Simulation summary

Mn1 Sb4 [C2/m], (110) facet, 7.9 Å thick film; PBE; magnetic moment: 0.68 μB per atom
C1 Ge2 O2 [I4̄m2], 2D form, 2 monolayers; LAK; ionization energy: 8.00 eV
MgZnO2 [Pmc21], (010) surface, 11.2 Å film; PBEsol; calculated band gap: 1.71 eV; vs measured: Mg0.5Zn0.5O (alloy): band gap = 4.5 eV (film, metastable solid solution)
Ge1 Hf1 O4 [Cmmm], (100) facet, 6.5 Å thick film; PBEsol; calculated smallest direct gap: 1.485 eV
C3 Mo2 W1 [Cm], (010) facet, 7.2 Å thick film; r2SCAN; surface energy: 3.67 J/m²
Mg6CdIn [P4/mmm]; LDA; density of states within about 0.4 eV of the Fermi level: 0.388 states/eV per atom
Bi1 Hf1 Pd1 [I4mm], (110) facet, 9.6 Å thick film; PBE; mean distance to the nearest neighbour: 2.808 Å; distance between the film's outermost nuclei: 7.563 Å; shortest distance between two atoms: 2.606 Å
Al1 N3 Nb2 [C2/m], oxygen incorporated on the nitrogen sublattice (next to 3 Al and 3 Nb), 1 in every 18 substituted; PBEsol; substitution energy: -1.75 eV
TaMoGe2Si2, (100) film, about 8 Å thick (on the ordered crystal's own axes), with C for the outermost Ge; PBEsol; density of states within about 0.2 eV of the Fermi level: 0.520 states/eV per atom
Mo1 N1 [P6₃/mmc]; WC; density of states within about 0.4 eV of the Fermi level: 0.426 states/eV per atom
Pt4 S1 Se7 [Pm], arsenic incorporated on the selenium sublattice (site 5 of 5), 14.3% As doping; r2SCAN+rVV10; lattice constant a: 4.939 Å; lattice constant b: 7.471 Å; lattice constant c: 6.477 Å; mean distance from the doped site to its 3 nearest neighbours: 2.505 Å; change in volume per atom: -5.130 %
O8 Si3 Zr1 [P2/m]; MACE-MPA-0 (machine-learned potential); formation energy: -2.83 eV per atom
TiMoN [I41md], (110) surface, 5.9 Å film; PET-OMat-S (machine-learned potential); surface energy: 2.41 J/m²
Ag1 Au7 [Fm3̄m], neutral gold-site vacancy (next to 2 Ag and 10 Au), cell size N_atoms = 32; r2SCAN; mean outward shift of the defect site's first shell of neighbours: -0.054 Å; largest shift of a host atom: 0.075 Å
V6As5P [P-62m]; PBEsol; volume: 14.4 Å³ per atom
C2 Mo1 Ti1 [R3̄m]; SevenNet-0 (machine-learned potential); formation energy: -0.55 eV per atom
Pd1 Pt1 S2 Se2 [P2₁/c]; PBEsol; shortest distance between two atoms: 2.144 Å
Mo1 Se4 Ta1 [Cm], 2D form, 1-layer; r2SCAN+rVV10; work function: 5.62 eV
γ-CuTi-type TiAg, (110) facet, 6.1 Å thick film; EAM (force field); surface energy: 1.18 J/m²
N3 Nb2 Ti1 [Cmcm]; PET-OMAD-S (machine-learned potential); shear modulus (Hill average): 155.5 GPa; Young's modulus (Hill average): 393.9 GPa; Poisson's ratio (Hill average): 0.267; longitudinal speed of sound in a polycrystal: 8.030 km/s; transverse speed of sound in a polycrystal: 4.530 km/s; elastic Debye temperature: 694.7 K
Al1 Ga1 Li2 O4 [C2/m]; PBEsol; lowest optical phonon at the zone centre (negative if imaginary): 226.4 cm⁻¹; mean electronic relative permittivity: 3.422
Cs2 I6 Pd1 [I4/mmm], (100) facet, 13.8 Å thick film; PBE; electron affinity: 5.39 eV
Ba2 In2 O5 [Ima2], neutral indium-site vacancy (4-fold site), 36 atoms per supercell, pure elements as reference; LDA (remark: doubtful: it includes the strain energy of another functional's geometry); formation energy: 7.32 eV
Ta2NbN3 [P-6], S substituting for N, 1 in 18; MACE-MPA-0 (machine-learned potential); substitution energy: 2.07 eV
α-quartz SiO2 [P3221], (0001) surface, 5.5 Å film; PBEsol; ionization energy: 8.27 eV; vs measured: SiO2 (amorphous): ionisation energy = 9.4 eV
Ni3 Ta1 [Pmmn], (001) facet, 9.0 Å thick film; r2SCAN; density of states within about 0.2 eV of the Fermi level: 0.578 states/eV per atom
cubic CdSe [F4̄3m]; PBEsol; hole mass (harmonic mean over directions): 0.124 m_e; shear modulus (Hill average): 15.36 GPa; Young's modulus (Hill average): 41.99 GPa; elastic constant C11: 64.08 GPa; elastic constant C12: 46.56 GPa; elastic constant C44: 22.37 GPa; vs measured: CdSe (F-43m): Young's modulus = 53 GPa (film, on GaSb (211)B substrate, nanoindentation); CdSe (P63mc): hole mass = 0.6 m_e (density-of-states), shear modulus = 15.3 GPa
Rh1 Si1, (010)-oriented slab, thickness t ≈ 9 Å; r2SCAN; work function: 4.58 eV
F4 Sn1 Sr1 [R3̄m], oxygen incorporated on the fluorine sublattice (next to 3 Sn and 1 Sr), 1 in every 16 substituted; PBEsol; calculated widest gap near the Fermi level: 2.938 eV; calculated gap between filled and empty levels: 0.000 eV
Mg1 O8 P2 Si1 [Amm2]; HSE06; calculated widest gap near the Fermi level: 5.492 eV; calculated gap between filled and empty levels: 5.492 eV
B2 CoAl [Pm3̄m], neutral aluminum-site vacancy, cell size N_atoms = 32; PBE (remark: doubtful: the average over energy may be far from the value at the Fermi level itself, and can even change the other way); density of states within about 0.4 eV of the Fermi level: 0.434 states/eV per atom
HgZnGa4S8 [P1], neutral S vacancy (site 1 of 4), 28-atom cell, from the pure elements; SCAN (remark: doubtful: it includes the strain energy of another functional's geometry); formation energy: 3.12 eV